Simulation summary

GGA-PBEsol gives Eu1 Te1 (No. 225) (-2% [111] uniaxial strain) an average Fermi velocity of 1.576 10⁵ m/s, a maximum site-projected spin moment of 6.596 μB, a strain-induced change in total energy of 1.850 meV per atom and a uniaxial tensile stress (negative in compression) of -0.821 GPa. When unstrained Eu1 Te1 (NaCl type, Fm-3m) is measured, the ordered moment is 6.94 μB (for Eu, extrapolated to 0 K).
GGA-PBEsol gives Al1 Co2 Ir1 (No. 71) (uniaxial [100] strain of -1.5%, laterally clamped) an average Fermi velocity of 2.315 10⁵ m/s, a degree of spin polarisation around E$_F$ of -49.57 %, a maximum site-projected spin moment of 1.506 μB, a strain-induced change in total energy of 2.936 meV per atom and a uniaxial tensile stress (negative in compression) of -5.355 GPa.
GGA-PBEsol gives Li1 Mn1 Pd2 (No. 225) (same cell size and shape as MnPd$_2$Sb) (remark: doubtful) an average Fermi velocity of 7.134 10⁵ m/s.
PBE+SOC gives Mo1 N2 Ti1 (No. 164) (under 5 GPa pressure) (remark: doubtful) an average Fermi velocity of 3.457 10⁵ m/s.